Computed values

Calculations on monoclinic SrSc3As3 in C2/m, No. 12 with PET-OMat, harmonic, on a structure that the potential relaxed and DFT didn't yield a lowest Γ-point optical phonon frequency from a machine-learned potential (negative if imaginary) of -41 1/cm, a highest Γ-point phonon frequency without LO-TO splitting (machine-learning potential) of 287 1/cm, a MLIP-predicted frequency of the softest cell-doubling mode (negative for an unstable mode) of -47 1/cm, an imaginary soft-mode frequency from an ML potential (most negative value, 0 if none) of -47 1/cm and an upper limit of the phonon spectrum predicted by an ML potential of 291 1/cm. With DFT-r2SCAN, we obtain for orthorhombic InWN3 in Pnma, No. 62 an E_f of -0.25 eV atom⁻¹.